Q: What does MACE-MPA-0 (machine-learned potential) give for the Ta-Ir-Co-Al compound TaIrCoAl (space group R3m, No. 160) (-3% biaxial strain in the (110) plane, other dimensions held)?
A: The highest phonon frequency at q = 0 for the cell used in the calculation is 338.8 cm^-1, the total energy per atom referenced to zero strain is 47.98 meV per atom and the ⟨σ<sub>∥</sub>⟩ (tension positive) is -19.68 GPa.

Q: What does HSE06 give for the indium iron fluoride InFeF<sub>6</sub> (space group P-1, No. 2) (-1% uniaxial strain along [11-20])?
A: The highest phonon frequency at q = 0 for the cell used in the calculation is 635.9 cm^-1 and the largest local spin magnetic moment μ<sub>spin</sub> is 4.289 Bohr magnetons.

Q: What does PET-OMat-S (machine-learned potential) give for the lanthanum yttrium indium sulfide LaYIn<sub>2</sub>S<sub>6</sub> (space group Pmn2<sub>1</sub>, No. 31)?
A: The highest phonon frequency at q = 0 for the cell used in the calculation is 307.2 cm^-1.

Task: estimate the r2SCAN result for Cs3KH4O4 (space group P1).
Answer: highest phonon frequency at q = 0 for the cell used in the calculation 3650 cm^-1 and ΔH<sub>mix</sub> relative to KHO (Cmc21) and CsHO (Cmc21) 16.18 meV per atom

Task: estimate the r2SCAN result for Pb3STeSe (space group C2/m).
Answer: highest phonon frequency at q = 0 for the cell used in the calculation 189.5 cm^-1 and ΔH<sub>mix</sub> relative to Pb<sub>3</sub>STe<sub>2</sub> (P-3m1) and Pb<sub>3</sub>SSe<sub>2</sub> (P-3m1) 13.96 meV per atom

Task: estimate the HSE06 result for alpha-O<sub>3</sub>W (space group P4/nmm, No. 129) (-3.6% biaxial strain in the (100) plane) (remark: doubtful: the cell's symmetry or starting geometry may have kept it from a lower structure).
Answer: highest phonon frequency at q = 0 for the cell used in the calculation 1109 cm^-1, total energy per atom referenced to zero strain 74.50 meV per atom and ⟨σ<sub>∥</sub>⟩ (tension positive) -1.820 GPa

Q: What does HSE06 give for Al<sub>3</sub>HfIr<sub>3</sub>Mg<sub>3</sub>Zr<sub>2</sub> (space group Imm2, No. 44)?
A: The highest phonon frequency at q = 0 for the cell used in the calculation is 374.4 cm^-1 and the ΔH<sub>mix</sub> relative to MgZrIrAl (F-43m) and MgHfIrAl (F-43m) is -0.163 meV per atom.

Q: What does SOGGA give for the strontium calcium gold antimonide SrCaAuSb (space group I-4m2, No. 119)?
A: The highest phonon frequency at q = 0 for the cell used in the calculation is 191.2 cm^-1 and the ΔH<sub>mix</sub> relative to Sr<sub>2</sub>AuSb (Fm-3m) and Ca<sub>2</sub>AuSb (Fm-3m) is 13.17 meV per atom.

Q: What does HSE06 give for Pb4SeS2Te (space group C2/m)?
A: The highest phonon frequency at q = 0 for the cell used in the calculation is 184.5 cm^-1 and the ΔH<sub>mix</sub> relative to Pb<sub>4</sub>S<sub>3</sub>Te (C2/m) and Pb<sub>4</sub>Se<sub>3</sub>Te (C2/m) is -1.825 meV per atom.

Task: estimate the SevenNet-0 (machine-learned potential) result for the scandium gallium indium nitride Sc<sub>3</sub>GaInN<sub>5</sub> (space group Imm2, No. 44).
Answer: highest phonon frequency at q = 0 for the cell used in the calculation 610.1 cm^-1

Task: estimate the PET-MAD-S 1.6 (machine-learned potential) result for K4SnGeSe2Te2 (space group Pm).
Answer: highest phonon frequency at q = 0 for the cell used in the calculation 245.1 cm^-1 and ΔH<sub>mix</sub> relative to K<sub>2</sub>SnSeTe (P21/m) and K<sub>2</sub>GeSeTe (P21/m) -2.027 meV per atom

Task: estimate the r2SCAN result for Br<sub>4</sub>Cl<sub>2</sub>CsInZn (space group C2, No. 5).
Answer: highest phonon frequency at q = 0 for the cell used in the calculation 244.2 cm^-1 and ΔH<sub>mix</sub> relative to CsZnInCl<sub>6</sub> (P312) and CsZnInBr<sub>6</sub> (P312) -0.668 meV per atom

Q: What does PBEsol give for Ga<sub>4</sub>SeTe<sub>5</sub> (space group P1, No. 1)?
A: The highest phonon frequency at q = 0 for the cell used in the calculation is 255.6 cm^-1, the ΔH<sub>mix</sub> relative to Ga<sub>2</sub>Se<sub>3</sub> (Cc) and Ga<sub>2</sub>Te<sub>3</sub> (Cc) is 4.834 meV per atom and the hole eff. mass (directional harmonic avg.) is 0.215 m₀.

Q: What does r2SCAN give for Hg3In3As2PSe3 (space group Cm)?
A: The highest phonon frequency at q = 0 for the cell used in the calculation is 314.0 cm^-1 and the ΔH<sub>mix</sub> relative to HgInAsSe (R3m) and HgInPSe (R3m) is 0.264 meV per atom.

Task: estimate the HSE06 result for Tl2S (space group P-3m1).
Answer: highest phonon frequency at q = 0 for the cell used in the calculation 212.5 cm^-1

Task: estimate the PET-OMAD-S (machine-learned potential) result for the Sr-Hg-Al compound SrHg<sub>2</sub>Al<sub>2</sub> (space group Fmmm, No. 69).
Answer: highest phonon frequency at q = 0 for the cell used in the calculation 250.8 cm^-1